Computed values

Calculations on rhombohedral Pb4 S1 Se4 Sn1 (R3m) with GGA-PBEsol (remark: doubtful: the gap is so narrow that the bands may be crossed or inverted) yield a calculated lowest direct bandgap of 0.073 eV. Calculations on a phosphorus atom occupying a selenium lattice site (site 2 of 4) in trigonal ordered Hf$_{0.5}$Zr$_{0.5}$SnSe$_{4}$ (P$\bar{3}$m1) (1 of 24 replaced) with HSE06+D3(BJ) (remark: doubtful: a hybrid seldom loses a moment, so this one has probably kept a false state from its start) yield a calculated maximum gap around the Fermi energy of 0.829 eV, a calculated electronic gap between occupied and empty levels of 0.000 eV, a total spin moment m$_{s}$ of the cell of 0.000 Bohr magnetons and a largest single-site spin moment (m$_{max}$) of 0.001 Bohr magnetons. Calculations on a film, in (010) orientation, of Pd6 Y1 Zn5 (~12 Å thick ({110} of the parent tetragonal lattice)) with GGA-PBEsol yield a vacuum work function of 4.49 eV. Calculations on a niobium atom occupying a titanium lattice site (site 2 of 2) in rhombohedral Al1 N1 Ti2 (R3m) (1 of 14 replaced) with vdW-DF-cx yield an electronic density of states near the Fermi level (within about 0.4 eV) of 0.429 states/eV per atom. Calculations on monoclinic ordered LiTa$_{2.5}$Nb$_{0.5}$O$_{8}$ (Pc) with r2SCAN+rVV10 yield a volume per atom of 11.3 A^3/atom. Calculations on C substituting for N (site 1 of 2) in Zr2Ti3RuN6 (C2/m) (16.7% C) with r²SCAN yield an a-axis length of 5.345 Å, a cell length b of 9.324 Å, a unit-cell edge length c of 5.373 Å, an average distance from the impurity site to the 6 nearest atoms of 2.151 Å and a change in average atomic volume of 1.021 %. Calculations on the neutral aluminum vacancy (site 3 of 4) in monoclinic ordered AlP$_{0.25}$As$_{0.75}$ (Pm) (calculated in a cell of 32 atoms) with r²SCAN yield a total spin moment m$_{s}$ of the cell of 3.001 Bohr magnetons and a largest single-site spin moment (m$_{max}$) of 0.284 Bohr magnetons. With PBE0, we obtain for a neutral Rb vacancy (8-fold site) in Rb3AlF6 (I4/m) (30-atom cell) (remark: doubtful: the run may have ended in a false, metastable or unconverged electronic or spin state) a calculated maximum gap around the Fermi energy of 8.382 eV, a calculated electronic gap between occupied and empty levels of 0.000 eV, a total spin moment m$_{s}$ of the cell of 0.500 Bohr magnetons and a largest single-site spin moment (m$_{max}$) of 0.133 Bohr magnetons. Calculations on hexagonal Cu1 Se1 Te1 Ti6 (P$\bar{6}$) with HSE yield a ΔE$_{f}$ of -0.51 eV/atom. Calculations on neutral indium on the nickel site in tetragonal Au2 In1 Ni1 (P4/mmm) (calculated in a cell of 32 atoms) with optPBE-vdW yield an electronic density of states near the Fermi level (within about 0.4 eV) of 0.484 states/eV per atom. Calculations on monoclinic Bi1 Hf2 Ni2 Sb1 (C2/m) with N12 (remark: doubtful: the average over energy may be far from the value at the Fermi level itself, and can even change the other way) yield an electronic density of states near the Fermi level (within about 0.4 eV) of 0.611 states/eV per atom. Calculations on K2NiF4-type Ca$_{2}$SiO$_{4}$ with rVV10 yield a calculated maximum gap around the Fermi energy of 4.254 eV and a calculated electronic gap between occupied and empty levels of 4.254 eV. With PET-OMat-S (machine-learned potential), we obtain for the (110) tetragonal Fe4 Ni1 Pt3 surface (P4/mmm) (slab thickness = 9.4 Å) a surface formation energy of 2.18 J/m^2. Calculations on the (11$\bar{2}$0) trigonal C1 Hf2 N4 surface (P$\bar{3}$m1) (slab thickness = 7.0 Å) with optB88-vdW yield a CBM depth below vacuum of 3.20 eV. Calculations on CsAuTeSe2 (C2/c) with GGA-PBEsol yield a polycrystalline shear wave velocity of 1.122 km/s and a θ$_{D}$ from the mean sound velocity of 117.7 K. With GGA-PBEsol, we obtain for neutral zirconium on the nickel site (7-fold site) in hexagonal Ge2 Ni3 Zr1 (P6$_{3}$/mmc) (calculated in a cell of 36 atoms) an electronic density of states near the Fermi level (within about 0.4 eV) of 0.578 states/eV per atom. With HSE, we obtain for monoclinic C8 Nb1 Si2 Ti4 W1 (Pm) (remark: doubtful: the cell and its end members may not have kept one structure) a WTi$_{2}$SiC$_{4}$–NbTi$_{2}$SiC$_{4}$ mixing energy (Pm endmembers as reference) of -0.886 meV atom⁻¹. With r²SCAN, we obtain for a phosphorus atom occupying a selenium lattice site (6-fold site) in orthorhombic Au1 Se3 Sr1 Y1 (Cmcm) (1 of 18 replaced) (remark: doubtful) a total spin moment m$_{s}$ of the cell of 0.000 Bohr magnetons and a largest single-site spin moment (m$_{max}$) of 0.000 Bohr magnetons. Calculations on a film, in (0001) orientation, of Al1 Fe2 (≈10-Å-thick layer, film plane {111} in the underlying cubic frame, outermost Fe exchanged for Co) with HSE yield a calculated band-gap energy of 0.00 eV. Calculations on a hafnium atom occupying a niobium lattice site (site 1 of 2) in trigonal Co12 Nb2 Ta1 W1 (P3m1) (1 of 6 replaced) with r2SCAN+SOC yield an electronic density of states near the Fermi level (within about 0.4 eV) of 0.859 states/eV per atom. With r2SCAN+rVV10, we obtain for Fe2Co3Ni4 (C2/m) an electronic density of states near the Fermi level (within about 0.2 eV) of 0.656 states/eV per atom, a spin polarization near the Fermi level of -59.30 % and a largest single-site spin moment (m$_{max}$) of 3.027 Bohr magnetons. Calculations on SnSi6 (C2/m) with r²SCAN yield an a-axis length of 17.26 Å, a cell length b of 3.955 Å and a unit-cell edge length c of 9.705 Å. Calculations on the (010) surface of Ti3MoCo2Si3 (Amm2) (21.5 Å film) with DFT-LDA yield a vacuum work function of 4.29 eV. Calculations on the neutral nitrogen vacancy in rhombohedral As4 Ga4 In1 N1 (R3m) (calculated in a cell of 40 atoms) with r2SCAN+D4 (remark: doubtful: the moment doesn't fit the electron count, so bands are partly filled on this k-mesh) yield a total spin moment m$_{s}$ of the cell of 0.773 Bohr magnetons and a largest single-site spin moment (m$_{max}$) of 0.025 Bohr magnetons. With r²SCAN, we obtain for monoclinic ordered CaBiO$_{2}$I$_{0.25}$Br$_{0.25}$Cl$_{0.5}$ (Cm) a ΔE$_{f}$ of -2.16 eV/atom. With GGA-PBEsol, we obtain for monoclinic Al2 Co1 Cu3 (C2/m) a magnetization M of 0.27 μB per atom. Calculations on La4AuBr5 (C2/m) with HSE yield an electronic density of states near the Fermi level (within about 0.2 eV) of 0.344 states/eV per atom. With optB88-vdW, we obtain for a lead atom occupying an aluminum lattice site in trigonal Al1 Cu1 Y1 (P31m) (1 of 9 replaced) an electronic density of states near the Fermi level (within about 0.4 eV) of 0.554 states/eV per atom. With r²SCAN, we obtain for the neutral vanadium vacancy (site 2 of 2) in hexagonal ordered V$_{2}$Ge$_{0.5}$Si$_{0.5}$N (P$\bar{6}$m2) (calculated in a cell of 32 atoms) a mean outward relaxation of the nearest neighbours around the defect of -0.010 Å and a maximum host-atom displacement of 0.068 Å. With r²SCAN, we obtain for a silver atom occupying a palladium lattice site (next to 8 Pd and 4 Te) in monoclinic Au2 Pd5 Te1 (C2/m) (1 of 20 replaced) a substitutional energy of 0.11 eV. Calculations on monoclinic Pb6 S2 Se1 Te3 (Cm) with HISS yield a calculated band-gap energy of 1.16 eV. With HISS, we obtain for a hafnium atom occupying an aluminum lattice site in chalcopyrite CuAlTe$_{2}$ (25% Hf doping) a calculated electronic gap between occupied and empty levels of 0.988 eV, a total spin moment m$_{s}$ of the cell of 1 Bohr magnetons and a largest single-site spin moment (m$_{max}$) of 0.596 Bohr magnetons.